First-principles data

N2O* → N2* + O* on Cp-precovered Ru(0001) (1.9 Cp/nm²), slab area 1.59 × 10⁻¹⁴ cm² per cell
functional: RPBE//rev-vdW-DF2
remark: the clean surface's value is doubtful; the clean surface's cell may differ in width
change in transition-state energy from the clean surface, with both energies relative to the gas: -0.06 eV

Au monomer on Ag(110)
functional: transition-state theory on PBEsol with r2SCAN+rVV10's prefactor
remark: the same calculation in r2SCAN+rVV10 missed its lab check on barriers
single-path hopping rate in the most favorable direction at 25 °C: 160000 s⁻¹
single-path hopping rate in the most favorable direction at 100 °C: 4e+06 s⁻¹
single-path hopping rate in the most favorable direction at 250 °C: 1.6e+08 s⁻¹
single-path hopping rate in the most favorable direction at 400 °C: 1.2e+09 s⁻¹

hydroxylated monoclinic ZrO2(-111), with 4.5 bridging OH per nm², Br atom (in Br3Zr; bonded to Zr, and to Zr of the surface) of the adsorbed product of the step O-H* + ZrBr4 → O-ZrBr3* + HBr, coverage 0.75 per nm²
functional: HSE06 ΔSCF on r2SCAN+rVV10 geometries
remark: its lab check passed, but had no case like this; the product may have lower forms
Br 3d5/2 BE (vs. E_vac of the adsorbate-free surface, one-point calibration to experiment): 73.14 eV

gas-phase protolysis Nb(N(CH3)2)5 + CH3CH(CH3)OH → Nb(CH3CH(CH3)O)(N(CH3)2)4 + HN(CH3)2
functional: PW6B95-D3(BJ)//ωB97X-D3(BJ)
remark: the same calculation in ωB97M-V missed its lab check on activation energies
Δ‡H at 298 K (singlet PES, referenced to separated reactants): -16.8 kJ mol⁻¹